diamond cubic Si (space group Fd-3m), In on Si's site next to interstitial C, charge 0, spin 1/2, about Cs symmetry, nucleus: Si with 1 C at 1.83 Å, 3 Si at 2.33 to 2.48 Å and 1 In at 2.74 Å, 1.83 Å from the atom with the most spin; HSE (remark: sensitive to the k-mesh; rough, as it's sensitive to the k-mesh; the isotropic part lacks core polarization); A_iso(²⁹Si): 38.9 MHz; ²⁹Si dipolar hyperfine coupling T (A∥ = a_iso + 2T): -1.25 MHz
4H-silicon carbide, vacancy–P defect pair (V_Si–P_Si), 4H polytype, charge -1, spin 1, on the hexagonal site of Si and the quasi-cubic site of Si, about Cs symmetry, nucleus: Si with 4 C at 1.82 to 1.92 Å, 3.68 Å from the atom with the most spin; r2SCAN on HSE06 geometries (remark: the isotropic part lacks core polarization); A_iso(²⁹Si): 10.2 MHz; ²⁹Si dipolar hyperfine coupling T (A∥ = a_iso + 2T): 0.05 MHz